Computed values

At the r²SCAN+rVV10 level, the (210) surface of Cd3BeSe4 (P-43m) (ending in half a plane of Cd over Se) shows an occupied surface-state energy referenced to the valence band top of 0.82 eV and a direction-averaged surface stress (tensile positive) of 0.1 N/m. At the r2SCAN level, Dion–Jacobson layered perovskite CsSr₂Nb₃O₁₀ (101) (top layer a half-occupied layer of O, then O and Sr) shows an occupied surface-state energy referenced to the valence band top of 0.14 eV and a direction-averaged surface stress (tensile positive) of 0.9 N/m. According to r2SCAN, cubic spinel ZnGa₂O₄ (111) (top layer a half-occupied layer of Ga, then Zn) has an occupied surface-state energy referenced to the valence band top of 0.71 eV, a lowest empty surface level below the bottom of the conduction band of 2.18 eV and a direction-averaged surface stress (tensile positive) of -2.6 N/m. According to r2SCAN, Li₁₆Ta₂ON₈ (101̄7) (R3̄, rhombohedral) (top layer N (out of LiTaN₂), then Li, a half-occupied layer of Li, a half-occupied layer of Li, N, LiTaN (out of LiTaN₂) and 2 Li) has an occupied surface-state energy referenced to the valence band top of 1.00 eV, a lowest empty surface level below the bottom of the conduction band of 1.59 eV and a direction-averaged surface stress (tensile positive) of 0.1 N/m.